Simulation summary

At the DFT-PBE level, Pd3PtGe2Si2 (Pm) (remark: doubtful: it includes the strain energy of another functional's geometry) shows an energy of mixing from Pd2GeSi and Pt2GeSi in the Pmn21 structure of -9.722 meV/atom.